{"compound": "InGaZnO4 with an amorphous structure", "system": "In atom (with a share of the trapped electrons; neighbours O at 2.19, 2.21, 2.27 and 2.40 Å; nearest metal Zn at 3.09 Å; 2.66 Å from the defect) at interstitial H (charge -1; as a hydroxyl; nearest metals Ga at 2.3 Å, Ga at 2.4 Å, Zn at 2.4 Å, In at 2.6 Å and Zn at 2.7 Å)", "method": "DFT-r2SCAN", "remark": "not checked against measurements; a learned potential made the glass; it may ionize in a larger cell; metals trap two of the electrons, and in HSE06 such forms are almost never as stable as charge +1; includes a lasting rearrangement of the glass; without the cell's charged background, about 0.2 eV higher per unit of positive charge; with the core hole its sign may differ", "initial-state chemical shift of the In 1s binding energy from its mean in the defect-free film [eV]": 0.27, "initial-state In 1s core-level binding energy shift relative to the same atom in the defect-free structure [eV]": 0.30}